DFT results

r²SCAN+rVV10 gives melt-quenched amorphous Ge₁₅Se₄₀Te₄₅ (remark: a learned potential made the glass) a material density of 4.97 g/cm3. r²SCAN+rVV10 predicts that melt-quenched amorphous Hf₀.₃₉Al₀.₂₁La₀.₂Ti₀.₂O₁.₇₉₅ (remark: a learned potential made the glass) has a material density of 6.62 g/cm3.